{"compound": "V3PO7", "space_group": "R3m", "system": "(11-20) surface, 4.0 Å film", "method": "r2SCAN+D3(BJ)-ATM", "electron affinity [eV]": 3.5}
{"compound": "InAu2Zr3", "space_group": "P4/mmm, no. 123", "system": "neutral In vacancy, 24-atom cell", "method": "r2SCAN", "density of states within about 0.4 eV of the Fermi level [states/eV per atom]": 0.967}
{"compound": "AlPdBaSi2(100) surface", "space_group": "I-4m2, no. 119", "system": "8.6 Å film", "method": "PBEsol+SOC", "density of states within about 0.2 eV of the Fermi level [states/eV per atom]": 0.421}
{"compound": "Al3NiPt2", "space_group": "R3m, no. 160", "system": "Ga incorporated on the Al sublattice (site 2 of 3), 8.33% Ga", "method": "PBEsol", "density of states within about 0.4 eV of the Fermi level [states/eV per atom]": 0.506}
{"compound": "weberite-type GaAg2MgF7", "method": "DD-r2SCANH", "calculated widest gap near the Fermi level [eV]": 6.688, "calculated gap between filled and empty levels [eV]": 6.688}
{"compound": "ZnPd6Si(100) surface", "space_group": "I4/mmm, no. 139", "system": "6.1 Å film", "method": "r2SCAN", "mean distance to the nearest neighbour [Å]": 2.539, "distance between the film's outermost nuclei [Å]": 4.750, "shortest distance between two atoms [Å]": 2.387}
{"compound": "BiSbSeTe2", "system": "2D slab", "method": "PBEsol", "energy of formation [eV per atom]": -0.2}
{"compound": "Mo2BaF8(010) surface", "space_group": "Immm, no. 71", "system": "4.2 Å film", "method": "PBEsol", "remark": "not the ground state", "surface energy [J/m²]": 0.1}
{"compound": "beta-CaB2H8", "space_group": "P4_2/m, no. 84", "method": "r2SCAN", "calculated widest gap near the Fermi level [eV]": 5.624, "calculated gap between filled and empty levels [eV]": 5.624}
{"compound": "ordered LaP0.2As0.8", "space_group": "Immm, no. 71", "method": "r2SCAN", "lattice constant a [Å]": 4.367, "lattice constant b [Å]": 6.176, "lattice constant c [Å]": 21.83, "density [g/cm³]": 5.783, "mean distance to the nearest neighbour [Å]": 3.076, "shortest distance between two atoms [Å]": 3.053}
{"compound": "ordered Mg0.4Cd0.4Hg0.2S(010) surface", "space_group": "Cm, no. 8", "system": "6.1 Å film", "method": "HSE06", "ionization potential [eV]": 6.5}
{"compound": "pavonite (Bi3AgS5)", "system": "Cd incorporated on the Bi sublattice (site 1 of 3), 1 in 18", "method": "MS1", "remark": "doubtful: it includes the strain energy of another functional's geometry", "substitution energy [eV]": -0.1}
{"compound": "Pd5S2", "space_group": "P-1", "system": "neutral Pd vacancy (3-fold site), 28-atom cell", "method": "HSE06", "density of states within about 0.4 eV of the Fermi level [states/eV per atom]": 0.386}
{"compound": "trirutile-type Ta2MgO6", "system": "Cd incorporated on the Ta sublattice, 1 in 8", "method": "r2SCAN", "lattice constant a [Å]": 4.749, "lattice constant c [Å]": 9.274, "mean distance from the doped site to its 6 nearest neighbours [Å]": 2.163, "change in volume per atom [%]": 1.979}
{"compound": "CaLa2HfO6", "space_group": "R3", "system": "Sb substituting for Hf, 1 in 4", "method": "WC", "net spin moment of the cell [μB]": 1, "largest spin moment on one atom [μB]": 0.259}
{"compound": "MnRh", "space_group": "Pm-3m", "method": "PBEsol+DMFT", "largest lasting moment of a d shell in the paramagnet [μB]": 3.727, "largest instantaneous moment of a d shell [μB]": 3.868}
{"compound": "Al2Ta3Zr3C4", "space_group": "P3m1, no. 156", "system": "Sn incorporated on the Al sublattice (next to 6 Al, 3 Ta and 3 Zr), 1 in 6", "method": "r2SCAN", "substitution energy [eV]": -0.2}
{"compound": "PdCo3(100) surface", "space_group": "I4/mmm, no. 139", "system": "7.2 Å film", "method": "r2SCAN", "mean distance to the nearest neighbour [Å]": 2.496, "distance between the film's outermost nuclei [Å]": 5.696, "shortest distance between two atoms [Å]": 2.466}
{"compound": "In2Ga2PSb3", "space_group": "Amm2", "method": "r2SCAN", "lattice constant a [Å]": 4.348, "lattice constant b [Å]": 8.762, "lattice constant c [Å]": 12.42, "density [g/cm³]": 5.370, "mean distance to the nearest neighbour [Å]": 2.592, "mean distance from In to its 4 nearest neighbours [Å]": 2.745}
{"compound": "Mo3TaSe7Te", "space_group": "P1, no. 1", "system": "P incorporated on the Se sublattice (site 1 of 7), 1 in 14", "method": "PET-MAD-S 1.6 (machine-learned potential)", "remark": "doubtful: it includes the strain energy of another functional's geometry", "substitution energy [eV]": 0.9}
{"compound": "Al2InN3", "space_group": "Imm2, no. 44", "system": "neutral N vacancy (next to 2 Al), 54-atom cell, from the pure elements", "method": "LDA", "remark": "doubtful: it includes the strain energy of another functional's geometry", "defect formation energy [eV]": 3.7}
{"compound": "CaRuNiGa2", "space_group": "I-4m2", "system": "(100) surface, 8.3 Å film", "method": "vdW-DF3-opt1", "work function [eV]": 4.1}
{"compound": "CdKRbCsF5", "space_group": "Imm2, no. 44", "method": "LDA", "remark": "doubtful", "hole mass (harmonic mean over directions) [m_e]": 1.862}
{"compound": "Cu3AgSr2P4", "space_group": "P-4m2, no. 115", "system": "neutral antisite Cu on the P sublattice (site 1 of 3), 30-atom cell, from the pure elements", "method": "HSE06", "remark": "doubtful: it includes the strain energy of another functional's geometry", "defect formation energy [eV]": 0.0}